At the PBE0-D3(BJ)//ωB97X-D3(BJ) level, the gas-phase dissociative electron attachment e⁻ + Ti(NMe2)3(OSiH3) → Ti(NMe2)3⁻ + SiH3O (remark: not checked against measurements; a ground state's spin is unsure) shows a minimum energy thermochemically required for the reaction at 0 K of 5.14 eV. At the ωB97M-V/SMD//B3LYP-D4 level, the first intermediate in the aqueous oxidation of the Ge-Si bond of Ge(SiH3)(OH)F-SiH3 (a cluster model of SiGe) by HO2⁻ (3 further explicit waters, etchant at 1 mol/L, multistep oxidation; at this point: with the bond whole) shows a Wiberg bond order between the central Ge and the leaving Si of 0.51, an IAO atomic charge at the Ge centre of 0.63 e and a leaving Si atom charge (IAO) of 0.78 e. At the r²SCAN+rVV10 level, the band of the Mo-O stretch of OH bonded to Mo (mixed with the torsion of OH bonded to Mo; 2 modes per cell) at the reacting site after the step O-MoOCl3* + H2O → O-MoOCl2(OH)* + HCl (earlier: MoOCl4 binds at O-H and loses Cl as HCl) on SiO2(101) (α-cristobalite, 4.9 single silanols/nm²) (1.6 nm² per periodic cell) (remark: such values missed their lab check in r2SCAN+rVV10; the product may have lower forms; less sure, as it couples to atoms that were held) shows a minimum harmonic wavenumber among the band's modes of 759 1/cm, a harmonic wavenumber of the highest mode in the band of 786 1/cm, a vibrational wavenumber (harmonic, probing field normal to the surface) of 770 1/cm and a harmonic vibrational wavenumber for polarisation in the surface plane of 761 1/cm. According to LC-ωPBE-D3(BJ)/SMD//B3LYP-D4, low-k OSG Si-O scission by HF with H3PO4 (aqueous, cluster model Si(CH3)(OH)2-OSi(OH)3) (extra explicit H2O: 3, etchant: 1 mol/L, preassociated, mechanism: associative) (remark: this method missed its lab check) has a Gibbs free energy of the reactant complex relative to the separated reactants at 25 °C of 17.7 kJ mol⁻¹, a G_rel of the Si–F bond-forming, H-transfer transition state TS1 (25 °C, zero at separated reactants) of 67.5 kJ mol⁻¹, a ΔGIM relative to the sum of the isolated reactants (adduct intermediate, T = 25 °C) of 55.1 kJ mol⁻¹ and a Gibbs free energy change from the separated reactants to the product complex at 25 °C of 13.8 kJ mol⁻¹. According to r2SCAN, Zr_Si in Pd2Si [No. 189] (most favorable crystallographically distinct site) has a Zr Bader charge of 1.78 e, a μ(Zr) of 0 μB, a relaxation volume of 12.4 Å3, a shortest zirconium-palladium distance of 2.62 Å and a shortest zirconium-silicon distance of 3.09 Å. According to rev-vdW-DF2 with HSE06 band edges, Gd_Zn in ordered Mg0.5Zn0.5Se [No. 115] (ordered structure, atoms exchanged with the bulk elements) (remark: the guest's 4f shell is frozen; not checked against measurements) has an E_form (EF at midgap) of -1.69 eV and a defect charge state q (EF at midgap) of 1 e. According to PBEsol on HSE06 geometries, the (v_Sn + Ta_Sn) complex in rutile SnO2 [No. 136] (charge -2, spin 1/2, about C1 symmetry, nucleus: Ta with 6 O at 1.82 to 2.15 Å, part of the defect, 5.03 Å from the atom with the most spin) (remark: transition-metal guests' couplings missed their lab check; the PAW potential made test molecules' isotropic parts too large; the isotropic part lacks core polarization) has an A_iso(¹⁸¹Ta) of -0.33 MHz. At the PBEsol level, tetragonal (P42/nmc) HfO2 with Sr on 6.25% of the cation sites and Ta on 12.5% of the cation sites (stress-free, one quasi-random Hf26Ta4Sr2O64 cell) (remark: the same calculation in r2SCAN+rVV10 missed its lab check; the tetragonal cell is distorted, and is tetragonal only on average) shows a one third of the trace of the static dielectric tensor at fixed strain of 29.3, a minimum principal static dielectric constant (clamped, constant strain) of 26.2, an intermediate principal value of the clamped static dielectric tensor of 28.8 and a highest principal static k value at fixed strain of 32.8. At the r²SCAN+rVV10 level, the reaction Si-Si + H2S → Si-SH + H-Si of one molecule with one Si-Si bond in a-SiC:H (42 at.% H, Si40C44H60) (at one 2.39 Å bond picked for a low product, with the attacked Si bonded to 2 C and 2 Si, and the leaving Si to 1 H, 2 C and 1 Si at angles of 98°, 116° and 116° to the bond, with the molecule beside it, before it reacts) (remark: the glass is a bond-switching model) shows a Si–Si distance between the attacked center and the leaving atom of 2.38 Å, a distance between the attacked Si and the S of the molecule of 4.86 Å, a distance d(S–H) between the molecule's S and the H being transferred of 1.34 Å and a distance d(Si–H) between the leaving and transferred atoms of 5.59 Å. At the r²SCAN on r²SCAN+rVV10 geometries level, 2H-phase MoTe2 (P63/mmc) with 2.08% Si-for-Te substitution (dopant concentration 5.4×10²⁰ cm⁻³) (periodically doped bulk layered solid, neutral dopants, cell held at the pristine r2SCAN+rVV10 size and shape, no spin-orbit interaction) (remark: not checked against measurements; one dopant per cell can't show mixed charge states) shows a number of free charge carriers in the host bands per impurity atom of 0.00. At the r²SCAN ΔSCF level, the (Sn_Ga + Ca_Ga) complex in GaN (charge 0, atom: Ca with 4 N at 2.21 to 2.26 Å, part of the defect) (remark: such values missed their lab check, which had only other elements) shows a Ca 2p core-level shift with respect to Ca_Ga in the -1 charge state of 0.41 eV, a Ca 2p BE shift due to initial-state effects, relative to the Ca-on-Ga defect at q = -1 of 0.40 eV and a core-hole screening contribution to the Ca 2p binding-energy shift with respect to substitutional Ca_Ga with charge -1 of 0.01 eV. At the r2SCAN level, an O atom (neighbours Ga at 1.83 Å (which has 3 O), Zn at 1.96 Å (4 O), In at 2.12 Å (5 O); 3.17 Å from the defect) at an O vacancy holding one H (charge 0; as H on metal; the missing O was bonded to 2 Ga and 1 Zn; nearest metals Ga at 1.7 Å, Zn at 1.9 Å, Ga at 2.3 Å, Zn at 3.0 Å and In at 3.4 Å) in amorphous In-Ga-Zn-O (In:Ga:Zn = 2:1:2) (remark: not checked against measurements; a learned potential made the glass; it may ionize in a larger cell; this form is never the stable one in HSE06) shows an isotropic component of the ¹⁷O hyperfine tensor of -64.5 MHz, a principal value of A(¹⁷O) with the smallest magnitude of -55.2 MHz, an intermediate-magnitude principal value of the ¹⁷O hyperfine tensor of -56.1 MHz and a largest-magnitude principal value of the ¹⁷O hyperfine tensor of -82.2 MHz. According to RPBE on rescaled rev-vdW-DF2 geometries, interstitial F in the subsurface region of the Mo/Si-terminated tetragonal MoSi2(110) surface (weakest-bound F at 5.6 atoms/nm² (3/cell), most stable site at 2.15–4.3 Å depth, others still adsorbed) (remark: the same calculation in rev-vdW-DF2 missed its lab check on pure metals; run without spin, though it may be magnetic; metastable, as a structure with a displaced host atom lies over 1 eV lower) has a ΔE vs. F(ads) of 5.25 eV. At the r²SCAN molecular dynamics level, the recoil ejection of H from the surface of H-capped Si(110) (one H per top Si) after extra H uptake of 1.6 per nm² (3.901 eV primary knock-on atom H in the topmost position, 1 H–Si bond to the slab, directed along the normal toward vacuum, 1.25 nm² cell, 0 K, one simulation) shows a highest force resisting the escape of H from the surface of 2.87 eV/Å, a hydrogen height increase Δh at peak force of 0.62 Å, an ejection angle from the surface normal as the H clears the surface of 33 deg, a kinetic energy of H parallel to the surface at the moment of escape of 0.08 eV, an Ek(slab) when the H gets clear of the surface of 0.04 eV and a max atomic displacement (slab atoms, at the time of H escape) of 0.08 Å. According to r2SCAN, S-for-Si substitution near the SiO2/Si(001) interface (4.0 Å deep in Si, measured from interface 1) (remark: one site in one model; shallow levels aren't counted) has a thermodynamically stable charge state with the Fermi level at the Si valence band maximum of 1 e and a stable charge q with the Fermi energy at the bottom of the Si conduction band of 0.00 e. At the HSE06 level, the (Zr_Al + C_N) complex in AlN (charge +1, spin 1/2, about C3v symmetry, nucleus: Al with 4 N at 1.88 to 1.96 Å, 7.04 Å from the atom with the most spin) shows a ²⁷Al nuclear quadrupole coupling constant (NQCC) of 5.46 MHz, an asymmetry parameter η of 0.00, an integrated spin magnetization in the atom's Voronoi volume of 0.001 electrons and a site-projected net spin of p character (PAW sphere) of 0.001 electrons. According to HISS, the Si vacancy near the interface of a SiO2 layer on 4H-SiC(11-20) (4-fold C-coordinated site in 4H-SiC, 6.8 Å away from interface 1) (remark: one site in one model; one charge is only metastable; the same calculation in HSE06 missed its lab check) has a thermodynamic charge-state transition energy (-3/-4) measured from the valence band top of 4H-SiC of 3.83 eV. According to DD-PBE0 on HSE06 geometries, F on O's site next to Sr on Hf's site in HfO2 [Pca21] (charge 0, spin 1/2, on the O site with 3 Hf at a mean 2.10 Å, about C1 symmetry, nucleus: Hf with 7 O at 2.01 to 2.33 Å, 2.08 Å from the atom with the most spin) (remark: this charge is never the stable one; the electron may be partly the host's own) has an integrated spin magnetization in the atom's Voronoi volume of -0.011 electrons. According to r2SCAN, Al on Zr's site next to C on O's site in HfZrO4 [Pc] (polar orthorhombic phase, Hf and Zr in alternate (001) planes, charge +3, at a 3-fold site of O, C1 symmetry, local vibrational mode: the 3rd highest of 3) (remark: may lie within the host's longitudinal optical band) has a fraction of the mode's kinetic energy on one O atom 1.31 Å from the defect C atom of 0.37, a fraction of the mode's kinetic energy on one O atom 1.29 Å from the defect C atom of 0.35, a mode kinetic energy fraction on the defect C of 0.17 and a mode kinetic energy fraction on the defect Al of 0.05. At the ωB97M-V//ωB97X-D3(BJ) level, the gas-phase dissociative ionization e⁻ + PdF(acac) → Pd(acac)⁺ + F + 2 e⁻ (acac: acetylacetonato) (remark: not checked against measurements) shows a minimum energy thermochemically required for the reaction at 0 K of 11.08 eV. According to B3LYP-D4/C-PCM, the sixth transition state in the aqueous cleavage of the Si-N bond of SiF2-NH in the ring SiF2NH(SiH2NH)3 (a cluster model of silicon nitride) by water (helped by H3PO4) (3 further explicit waters, etchant at 1 mol/L, associative path; at this point: 3 H transfers) has a Si-N bond distance (bond to the leaving group) of 1.929 Å and an imag. freq. (abs. value) of 318 1/cm. At the harmonic transition-state theory on r²SCAN+rVV10//rev-vdW-DF2 level, CH2NH(ads) → CH2(ads) + NH(ads) on mixed-terminated (Co/Si) CoSi2(110) (remark: the same calculation in rev-vdW-DF2 missed its lab check on barriers) shows a log10 of the rate constant of the forward reaction in s⁻¹ at 200 °C of 5.3, a log10 of the rate constant of the forward reaction in s⁻¹ at 300 °C of 6.6, a log10 of the rate constant of the forward reaction in s⁻¹ at 400 °C of 7.6, a log10 kb (s⁻¹ per site, unit coverages) at 300 °C of -1.8 and a log₁₀ of the surface reaction probability per collision from the gas phase at 300 °C of 0.0. According to PBEsol, a free-standing (100) nanofilm (thickness 2.94 nm) of Ni [No. 225] (at 300 K, for charge transport in the [001] direction in a slab of 17 atomic planes) (remark: not checked against measurements) has a ballistic conductance per width G/W at -0.2 eV relative to the Fermi level of 59.2 G₀/nm, a ballistic conductance per width G/W at -0.1 eV relative to the Fermi level of 61.0 G₀/nm, a ballistic conductance per width G/W at +0.1 eV relative to the Fermi level of 62.2 G₀/nm and a ballistic conductance per width G/W at +0.2 eV relative to the Fermi level of 52.9 G₀/nm. At the LAK on r²SCAN geometries level, an O atom (bonded to 1 In and 2 Ga; 3.29 Å from the defect) at an O vacancy (charge 0; the missing O was bonded to 1 In and 2 Ga; nearest metals In at 1.5 Å, Ga at 1.8 Å, Ga at 2.5 Å, Ga at 3.0 Å and Ga at 3.6 Å) in amorphous ternary oxide containing indium and gallium in a mole ratio of 1 to 1 (remark: such values missed their lab check; a learned potential made the glass) shows a C_Q (e²qQ/h) of ¹⁷O of 5.69 MHz.